Calculated properties

[BEEF-vdW] Ga4BAs3Sb2 (R3m), neutral H interstitial, 40-atom cell (remark: doubtful): net magnetic moment of the simulation cell (spin only) = 0.477 μB, largest on-site spin moment = 0.115 μB
[r2SCAN+SOC] MoPt2Ag (P4/mmm), (110) surface, 3.9 Å film: surface energy γ = 2.1 J/m2
[r2SCAN+D3(BJ)] WMoS3Se (No. 12), 2D form, layer count 1 (remark: doubtful): E_vac − E_VBM = 5.7 eV
[SevenNet-0 (machine-learned potential)] SrSn2Se3 (No. 164) (remark: without LO-TO splitting): maximum zone-center phonon frequency (no LO-TO splitting) = 166 cm-1
[PBEsol] Fr5AuBr4 (No. 69), S incorporated on the Br sublattice (SBr) (site 2 of 2), 1 out of 12 (remark: doubtful: it relaxed to a cell whose proportions differ from the given one's by over 8%): ΔE_sub = 3.1 eV
[SevenNet-0 (machine-learned potential)] CsSrF3 (Pm-3m), O substituting for F, 1 in 21: ΔE_sub = 4.2 eV
[PBEsol+D3] ordered ZnS0.8Te0.2 (1 0 0) surface (No. 82), 17.4 Å slab (remark: doubtful: it includes the strain energy of another functional's geometry): surface energy γ = 1.2 J/m2
[PBEsol] Mn2Fe2PdNi3 (1 1 0) surface (No. 123), 7.5 Å slab: surface energy γ = 2.2 J/m2
[r2SCAN] ZrAuGaSn (No. 47), neutral Au vacancy (VAu), 32-atom cell, chemical potentials of the pure elements: formation energy E_f = 0.9 eV
[r2SCAN] La6SnP2Se3 (No. 2), neutral P vacancy (VP), calculated in a cell of 36 atoms: mean outward relaxation of the nearest neighbours around the defect = 0.110 Å, largest host-atom relaxation distance = 0.135 Å
[HSE06] LaFeSi2 (Cmcm), (100) surface, 8.2 Å film (remark: doubtful: it includes the strain energy of another functional's geometry): surface energy γ = 0.6 J/m2
[PBEsol] AuAg4In (1 0 0) surface (No. 65), 8.2 Å slab (remark: doubtful): density of states within about 0.2 eV of the Fermi energy = 0.332 states/eV per atom
[rVV10] TaMo3Se8 (No. 6), Bi incorporated on the Mo sublattice (BiMo) (site 3 of 3), 1 out of 6: ΔE_sub = 3.5 eV
[HSE06] LaGa2Ge2 (11-20) surface (No. 164), 4.4 Å slab (remark: doubtful: it includes the strain energy of another functional's geometry): surface energy γ = 0.8 J/m2
[vdW-DF3-opt2] HfNb2Mo (No. 123), Cr incorporated on the Nb sublattice (CrNb), 1 out of 16: density of states within about 0.4 eV of the Fermi energy = 1.169 states/eV per atom
[HSE06] SrNi2In2 (0 0 1) surface (No. 12), 9.6 Å slab (remark: doubtful: it includes the strain energy of another functional's geometry): surface energy γ = 1.0 J/m2
[revTPSS] beta-indium monoselenide, Co incorporated on the Se sublattice (CoSe), dopant: Co, 25%: computed occupied-unoccupied gap = 0.000 eV
[r2SCAN] Rh6PtGa (No. 12), neutral Pt-on-Rh antisite defect (PtRh) (next to 3 Ga, 1 Pt and 8 Rh), calculated in a cell of 32 atoms: density of states within about 0.4 eV of the Fermi energy = 1.168 states/eV per atom
[vdW-DF-C09] ZnNbF6 (No. 148), neutral Nb vacancy (VNb), 32-atom cell, chemical potentials of the pure elements (remark: doubtful: it includes the strain energy of another functional's geometry): formation energy E_f = 8.0 eV
[HSE06] ZrTaC (1 1 0) surface (No. 12), 6.1 Å slab: density of states within about 0.2 eV of the Fermi energy = 0.638 states/eV per atom
[r2SCAN] TaAsTe (0 0 1) surface (No. 71), 6.4 Å slab: workfunction = 4.9 eV
[HSE06] Ca2MgO3 (P-3m1), (11-20) surface, 9.7 Å film: E_vac − E_VBM = 4.7 eV
[HSE12] HfN (hafnium nitride), slab cut parallel to the (11-20) plane, approximately 8 Å thick, with Ti on the outermost Hf sites: workfunction = 3.3 eV
[MS-PBEl] WRh (1 1 0) surface (No. 123), 7.7 Å slab: workfunction = 4.6 eV